Calculations on orthorhombic BaSrTiVO6 (Pmmm) with GGA-PBE (remark: doubtful: the cell and its end members may not have kept one structure) yield an energy of mixing from Sr2TiVO6 and Ba2TiVO6 in the P4/mmm structure of 3.596 meV/atom.